Simulation summary

Nb14WFe (Cmmm, No. 65), 57Fe Mössbauer resonance by DFT (r2SCAN) => δ(Fe) relative to α-Fe -0.03 mm/s, quadrupole splitting ΔE_Q of Fe 0.07 mm/s, atomic-sphere spin moment m_s(Fe) 2.31 Bohr magnetons
CaCu3Mn3RuO12 (R-3) by r2SCAN+U => n(Cu 3d) per atom summed over filled states 9.2, centre of gravity of the occupied Cu 3d states with respect to the Fermi energy -4.34 eV, n(Mn 3d) per atom summed over filled states 4.8, centre of gravity of the occupied Mn 3d states with respect to the Fermi energy -4.96 eV, n(Ru 4d) per atom summed over filled states 5.7, centre of gravity of the occupied Ru 4d states with respect to the Fermi energy -4.99 eV
C6H5Ag2BrO5S (P21/c, No. 14) by r2SCAN with spin–orbit coupling => valence-band spin-splitting energy 0.00 meV, k-linear spin-splitting coefficient of the valence band 0.00 eV Å, SOC-induced conduction-band spin splitting 0.00 meV, k-linear conduction-band spin-splitting coefficient 0.00 eV Å
Fe13O15 (P-1, No. 2) by r2SCAN+U => average Bader volume per Fe atom 8.8 Å3, average Bader volume per O atom 12.1 Å3